Simulation summary

Ba2Mg2Sb3 [C2/m], +0.5% uniaxial strain along [001] by DFT (PBEsol) → energy relative to the unstrained structure 0.149 meV/atom, stress along the uniaxial loading direction (positive for tension) 0.306 GPa
BeCaO$_{2}$ [I$\bar{4}$2d], +1% (001) biaxial strain by vdW-DF3-opt1 → energy relative to the unstrained structure 1.561 meV/atom, average of the two in-plane principal stresses (tension taken as positive) 2.644 GPa
Ge$_{3}$Si$_{3}$C$_{2}$ [Pmm2], uniaxial strain ε = -1.2% along [001] by CHGNet 0.3.0 (machine-learned potential) (remark: doubtful: it relaxed to a cell whose proportions differ from the given one's by over 8%) → energy relative to the unstrained structure 0.552 meV/atom, stress along the uniaxial loading direction (positive for tension) -1.001 GPa
HfZr2VN4 [Cm], +1.5% uniaxial strain along [100], other dimensions held by PET-OMat-S (machine-learned potential) → energy relative to the unstrained structure 3.037 meV/atom, stress along the uniaxial loading direction (positive for tension) 5.704 GPa
X2-Y2SiO5 [C2/c], +2% biaxial strain in the (001) plane by r2SCAN meta-GGA → energy relative to the unstrained structure 7.112 meV/atom, average of the two in-plane principal stresses (tension taken as positive) 4.443 GPa
Ag2ZnGa2S5 [Cm], -1% biaxial strain in the (001) plane by DFT (PBEsol) → energy relative to the unstrained structure 1.161 meV/atom, average of the two in-plane principal stresses (tension taken as positive) -0.836 GPa
PtNi$_{7}$ [P$\bar{6}$m2], +1.2% (0001) biaxial strain by r2SCAN meta-GGA (remark: doubtful) → energy relative to the unstrained structure 3.734 meV/atom
Mo$_{2}$Ni [I4/mcm], -0.8% (001) biaxial strain by PET-OMAD-S (machine-learned potential) → energy relative to the unstrained structure 2.111 meV/atom, average of the two in-plane principal stresses (tension taken as positive) -3.080 GPa
Cu$_{2}$GaAlO$_{4}$ [P$\bar{3}$m1], (0001) biaxial strain, ε$_{∥}$ = +1.6%, ε$_{⊥}$ = 0 by optB88-vdW → energy relative to the unstrained structure 5.135 meV/atom, average of the two in-plane principal stresses (tension taken as positive) 5.083 GPa
MoCo$_{3}$Si$_{4}$ [R3], +3% (10$\bar{1}$0) biaxial strain by MACE-MPA-0 (machine-learned potential) → energy relative to the unstrained structure 23.05 meV/atom, average of the two in-plane principal stresses (tension taken as positive) 9.895 GPa
GeBi$_{2}$Sb$_{2}$Te$_{7}$ [P$\bar{3}$m1], uniaxial strain ε = -1.5% along [11$\bar{2}$0] by DFT-LDA → energy relative to the unstrained structure 1.363 meV/atom, stress along the uniaxial loading direction (positive for tension) -0.948 GPa
LaYAl2O6 [Imm2], -0.8% uniaxial strain along [100] by r2SCAN meta-GGA → energy relative to the unstrained structure 0.816 meV/atom, stress along the uniaxial loading direction (positive for tension) -2.869 GPa
Hg$_{4}$ZnSeTe$_{4}$ [I$\bar{4}$m2], -2% (001) biaxial strain by r2SCAN meta-GGA → energy relative to the unstrained structure 3.811 meV/atom, average of the two in-plane principal stresses (tension taken as positive) -0.928 GPa
KBaP [F$\bar{4}$3m], (110) biaxial strain, ε$_{∥}$ = +2.4%, ε$_{⊥}$ = 0 by r2SCAN meta-GGA → energy relative to the unstrained structure 7.072 meV/atom, average of the two in-plane principal stresses (tension taken as positive) 1.306 GPa
β-InSe, -2% (0001) biaxial strain by rev-vdW-DF2 → energy relative to the unstrained structure 5.881 meV/atom, average of the two in-plane principal stresses (tension taken as positive) -1.589 GPa
GaAlSe$_{2}$ [I4/mcm], +1.5% (001) biaxial strain by rSCAN → energy relative to the unstrained structure 1.832 meV/atom, average of the two in-plane principal stresses (tension taken as positive) 0.888 GPa
Ca$_{2}$Nb$_{2}$O$_{7}$ [C2/m], (001) biaxial strain, ε$_{∥}$ = +2%, ε$_{⊥}$ = 0 by DFT (PBEsol) → energy relative to the unstrained structure 7.509 meV/atom, average of the two in-plane principal stresses (tension taken as positive) 3.946 GPa
Cs2PdS2 [Cmc21], -3.6% biaxial strain in the (100) plane by DFT (PBEsol) (remark: doubtful: two programs disagree under PBEsol) → energy relative to the unstrained structure 16.99 meV/atom
MnNi$_{6}$Ga [P4/mmm], uniaxial strain ε = -1.6% along [001] by SevenNet-0 (machine-learned potential) → energy relative to the unstrained structure 0.649 meV/atom, stress along the uniaxial loading direction (positive for tension) -1.124 GPa
InGa$_{2}$Al$_{3}$As$_{6}$ [P3m1], uniaxial strain ε = +0.8% along [11$\bar{2}$0] by MACE-MPA-0+D3(BJ) (machine-learned potential) → energy relative to the unstrained structure 0.402 meV/atom, stress along the uniaxial loading direction (positive for tension) 0.674 GPa
KBa$_{2}$BiO$_{5}$ [Immm], -1% (010) biaxial strain by r2SCAN meta-GGA → energy relative to the unstrained structure 2.037 meV/atom, average of the two in-plane principal stresses (tension taken as positive) -1.752 GPa
TiIrCo4 [F-43m], -1.2% uniaxial strain along [001] by PET-OMat-S (machine-learned potential) → energy relative to the unstrained structure 1.169 meV/atom, stress along the uniaxial loading direction (positive for tension) -2.601 GPa
BaCaBiBr [R-3m], -4.5% uniaxial strain along [1-100], other dimensions held by PET-OMAD-S (machine-learned potential) → energy relative to the unstrained structure 10.45 meV/atom, stress along the uniaxial loading direction (positive for tension) -2.022 GPa
HfSnO$_{4}$ [Pmn2$_{1}$], uniaxial strain ε = +2% along [001] by DFT (PBEsol) → energy relative to the unstrained structure 1.854 meV/atom, stress along the uniaxial loading direction (positive for tension) 2.478 GPa
Co$_{3}$NiCu$_{2}$ [P4mm], -0.5% (001) biaxial strain by PET-OMat-S (machine-learned potential) → energy relative to the unstrained structure 0.360 meV/atom, average of the two in-plane principal stresses (tension taken as positive) -1.043 GPa
Cd$_{2}$Zn$_{3}$S$_{3}$Se$_{2}$ [R3m], uniaxial strain ε = +0.8% along [0001] by DFT (PBEsol) → energy relative to the unstrained structure 0.365 meV/atom, stress along the uniaxial loading direction (positive for tension) 0.748 GPa
Ag$_{3}$InSnBi [R3], +4.5% shear, axes [0001] and [1$\bar{1}$00] by r2SCAN meta-GGA (remark: doubtful: the cells may differ in a second way, such as a distortion that only some of them made, so their differences needn't come from the stated change) → energy relative to the unstrained structure -0.537 meV/atom, shear stress τ 0.075 GPa
FeCo$_{3}$Ni$_{3}$ [P6$_{3}$/m], -3.6% (0001) biaxial strain by EAM (force field) → energy relative to the unstrained structure 37.78 meV/atom, average of the two in-plane principal stresses (tension taken as positive) -16.64 GPa
Co$_{2}$C [Pnnm], uniaxial strain ε = -1.5% along [100] by r2SCAN meta-GGA → energy relative to the unstrained structure 1.434 meV/atom, stress along the uniaxial loading direction (positive for tension) -3.391 GPa
bcc W, uniaxial strain ε = -1.5% along [111] by GFN1-xTB (tight binding) → energy relative to the unstrained structure 5.179 meV/atom, stress along the uniaxial loading direction (positive for tension) -7.067 GPa
α-cristobalite GeO$_{2}$, uniaxial strain ε = -1.6% along [110] by MACE-MPA-0 (machine-learned potential) → energy relative to the unstrained structure 0.461 meV/atom, stress along the uniaxial loading direction (positive for tension) -0.576 GPa
CuGeSiP$_{3}$ [Cm], -0.75% (100) biaxial strain by PET-OMat-S (machine-learned potential) → energy relative to the unstrained structure 1.227 meV/atom, average of the two in-plane principal stresses (tension taken as positive) -1.350 GPa